Calculated properties

Q: What does BEEF-vdW give for MgCdZn2Se4 (I-42m)?
A: The conduction-band effective mass is 0.12 m₀.

Q: What does rVV10 give for InB2N3 (P63/m, no. 176) (at 3 gigapascals)?
A: The conduction-band effective mass is 0.28 m₀.

Q: What does GLLB-SC give for Pb4H6Cl10Si4 (P-1, no. 2)?
A: The conduction-band effective mass is 1.07 m₀.

Q: What does r2SCAN+D3(BJ) give for bismuth disulfide (BiS2) (C2/m, no. 12) (+1.6% uniaxial deformation along [001])?
A: The conduction-band effective mass is 0.46 m₀.

Task: estimate the r²SCAN result for ordered In0.25Ga0.25Al0.5P (R3m, no. 160).
Answer: conduction-band effective mass 0.36 m₀

Task: estimate the optPBE-vdW result for silane (SiH4) (I-43m, no. 217) (-2.4% (111) biaxial strain) (remark: doubtful).
Answer: conduction-band effective mass 0.90 m₀

Task: estimate the r2SCAN+rVV10 result for ordered GeSe0.75Te0.25 (Pm, no. 6) (+1.6% uniaxial deformation along [010]).
Answer: conduction-band effective mass 0.27 m₀

Task: estimate the rev-vdW-DF2 result for 1T-HfSe2 (P-3m1) (+4.5% uniaxial strain along [1-100], other dimensions held).
Answer: conduction-band effective mass 0.44 m₀

Q: What does r²SCAN give for C6H5FN2O2 (P21/c, no. 14) (remark: doubtful)?
A: The conduction-band effective mass is 3.26 m₀.

Task: estimate the PBEsol result for Sr4In6O12S (I-43m, no. 217).
Answer: conduction-band effective mass 0.44 m₀

Q: What does r2SCAN+D3(BJ) give for SbOBr (P4/nmm)?
A: The conduction-band effective mass is 0.36 m₀.

Q: What does PBEsol give for Rb3K2AgSb2 (R-3m, no. 166)?
A: The conduction-band effective mass is 0.17 m₀.

Task: estimate the MGGAC result for ZnBi2S4 (P-3m1, no. 164).
Answer: conduction-band effective mass 0.80 m₀

Q: What does mTASK give for SnZrTi2O8 (P422, no. 89)?
A: The conduction-band effective mass is 0.68 m₀.

Task: estimate the PBEsol result for Zn3SeTe2 (C222, no. 21) (-0.75% (001) biaxial strain).
Answer: conduction-band effective mass 0.06 m₀

Q: What does r²SCAN give for Bi2Te3O10 (C2/c, no. 15)?
A: The conduction-band effective mass is 2.47 m₀.

Task: estimate the GLLB-SC result for potassium tantalate (KTaO3) (Pm-3m, no. 221) (under biaxial strain of +2% in the (110) plane, other dimensions fixed).
Answer: conduction-band effective mass 0.54 m₀
Measurements on unstrained KTaO3 (perovskite, Pm-3m) find an electron mass of 0.8 m_e (density-of-states, Seebeck coefficient).

Q: What does r2SCAN+D3(BJ) give for GaBr2I (C2/m, no. 12) (at 4 gigapascals) (remark: doubtful)?
A: The conduction-band effective mass is 1.33 m₀.

Task: estimate the PBEsol result for Cs2SrTe2 (Ibam).
Answer: conduction-band effective mass 0.29 m₀

Task: estimate the r²SCAN result for Li3MoO3Br3 (R3, no. 146).
Answer: conduction-band effective mass 2.47 m₀

Task: estimate the rev-vdW-DF2 result for RhTeBr (P3m1, no. 156).
Answer: conduction-band effective mass 0.75 m₀

Task: estimate the PBEsol result for ordered Ca3Mo0.5W0.5O6 (R-3, no. 148) (+3% uniaxial deformation along [11-20]) (remark: doubtful).
Answer: conduction-band effective mass 2.17 m₀

Task: estimate the HISS+SOC result for IBrCl2 (P-1).
Answer: conduction-band effective mass 0.61 m₀

Task: estimate the r2SCAN+rVV10 result for ordered NaLiMg0.5Zn0.5Te2 (Cm, no. 8) (+3.6% uniaxial deformation along [010]).
Answer: conduction-band effective mass 0.20 m₀

Q: What does HSE06 give for Al2Se3S2 (Cm)?
A: The conduction-band effective mass is 0.61 m₀.

Q: What does LDA give for C5H6N2S5 (P-1, no. 2)?
A: The conduction-band effective mass is 1.30 m₀.

Task: estimate the rVV10 result for C22H24S2 (P-1, no. 2) (at 1.5 gigapascals).
Answer: conduction-band effective mass 4.57 m₀

Task: estimate the vdW-DF result for CuAgAl2S3Te (Cm, no. 8).
Answer: conduction-band effective mass 0.23 m₀

Q: What does HSEsol give for BeZrIrAl (F-43m, no. 216)?
A: The conduction-band effective mass is 1.29 m₀.

Task: estimate the WC result for PbLaAgSe3 (P21/m).
Answer: conduction-band effective mass 0.53 m₀

Task: estimate the PBEsol result for barium metasilicate (BaSiO3) (P212121, no. 19) (under biaxial strain of -3.6% in the (100) plane, other dimensions fixed).
Answer: conduction-band effective mass 0.42 m₀

Task: estimate the MS-B86bl result for Ag2Li2TiS4 (Cm, no. 8).
Answer: conduction-band effective mass 1.36 m₀